DFT results

With harmonic transition-state theory on optB88-vdW//rev-vdW-DF2, we obtain for the reaction C2* → 2 C* on Si-terminated tetragonal WSi2(112) (remark: the same calculation in rev-vdW-DF2 missed its lab check on barriers; the surface itself rearranges) a log10 of the forward rate coefficient in s⁻¹ at 200 °C of -3.8, a log10 of the forward rate coefficient in s⁻¹ at 300 °C of -0.8, a log10 of the forward rate coefficient in s⁻¹ at 400 °C of 1.3 and a log10 of the reverse rate constant in s⁻¹ at 300 °C, per site at unit coverages of 0.9.

Calculations on CpTiCl3* + Al(CH₃)₂* → CpTiCl2* + Al(CH₃)₂Cl* on the Al-terminated γ-TiAl(110) surface with harmonic transition-state theory on optB88-vdW//rev-vdW-DF2 (remark: the same calculation in rev-vdW-DF2 missed its lab check on barriers; only an estimate, as no saddle converged) yield a lg(kf/s⁻¹) at 200 °C, site-normalised, unit coverages of 10.9, a lg(kf/s⁻¹) at 300 °C, site-normalised, unit coverages of 10.9, a lg(kf/s⁻¹) at 400 °C, site-normalised, unit coverages of 10.9 and a log10 of the reverse rate constant in s⁻¹ at 300 °C, per site at unit coverages of 3.3.

With harmonic transition-state theory on rev-vdW-DF2, we obtain for the elementary step CCHCHCHC* + O* → CCHCHCC* + OH* on Ir(211) (remark: this method missed its lab check on barriers) a lg(kf/s⁻¹) at 200 °C, site-normalised, unit coverages of -6.0, a lg(kf/s⁻¹) at 300 °C, site-normalised, unit coverages of -2.4, a lg(kf/s⁻¹) at 400 °C, site-normalised, unit coverages of 0.1 and a log10 of the reverse rate constant in s⁻¹ at 300 °C, per site at unit coverages of -0.2.

Calculations on the reaction Ru(C6H6)(chd)* → Ru(chd)* + C6H6* on Ru(0001) precovered with 5.0 O per nm² (1.59 nm² cell, chd: 1,3-cyclohexadiene) with harmonic transition-state theory on rev-vdW-DF2 (remark: this method missed its lab check on clean surfaces' barriers; DFT didn't follow the whole path; the saddle is mainly another motion than the bond's breaking; may be too fast, as any rise to the separated fragments isn't counted) yield a log10 of the forward rate coefficient in s⁻¹ at 200 °C of -0.5, a log10 of the forward rate coefficient in s⁻¹ at 300 °C of 1.7 and a log10 of the forward rate coefficient in s⁻¹ at 400 °C of 3.3.

With harmonic transition-state theory on rev-vdW-DF2, we obtain for the reaction TiCl4* + AlCl3* → AlCl4* + TiCl3* on Al-terminated Al3Ti(110) (remark: this method missed its lab check on barriers; the program warned about an electronic state; close to its periodic image, so may depend on the cell's size; only an estimate, as no saddle converged) a lg(kf/s⁻¹) at 200 °C, site-normalised, unit coverages of -0.1, a lg(kf/s⁻¹) at 300 °C, site-normalised, unit coverages of 2.3, a lg(kf/s⁻¹) at 400 °C, site-normalised, unit coverages of 3.9 and a log10 of the reverse rate constant in s⁻¹ at 300 °C, per site at unit coverages of 8.1.

With harmonic transition-state theory on optB88-vdW//rev-vdW-DF2, we obtain for the reaction Rh(CH2CHCHCH2)(Cp)* + H* → Rh(CH2CHCHCH2)* + CpH* on Rh(211) (remark: the same calculation in rev-vdW-DF2 missed its lab check on barriers; the path may rise further; only an estimate, as no saddle converged) a lg(kf/s⁻¹) at 200 °C, site-normalised, unit coverages of -8.0, a lg(kf/s⁻¹) at 300 °C, site-normalised, unit coverages of -4.3, a lg(kf/s⁻¹) at 400 °C, site-normalised, unit coverages of -1.7 and a log10 of the reverse rate constant in s⁻¹ at 300 °C, per site at unit coverages of -11.1.

With harmonic transition-state theory on RPBE//rev-vdW-DF2, we obtain for the reaction TiHNCl* → TiNCl* + H* on N/Ti-terminated TiN(100) a log10 of the forward rate coefficient in s⁻¹ at 200 °C of -3.9, a log10 of the forward rate coefficient in s⁻¹ at 300 °C of -0.9, a log10 of the forward rate coefficient in s⁻¹ at 400 °C of 1.3 and a log10 of the reverse rate constant in s⁻¹ at 300 °C, per site at unit coverages of 8.0.

Calculations on the reaction Cu(dmap)2* → Cu(CH3N(CH3)CH2C(CH3)O)(dmap)* + H* on Al-terminated θ-CuAl2(001) precovered with 15.9 Al per nm² (1.83 nm² cell, dmap: 1-dimethylamino-2-propoxide) with harmonic transition-state theory on rev-vdW-DF2 (remark: this method missed its lab check on clean surfaces' barriers; an adsorbed state may be short-lived; may be too fast, as any rise to the separated fragments isn't counted) yield a log10 of the forward rate coefficient in s⁻¹ at 200 °C of -1.1, a log10 of the forward rate coefficient in s⁻¹ at 300 °C of 1.4 and a log10 of the forward rate coefficient in s⁻¹ at 400 °C of 3.1.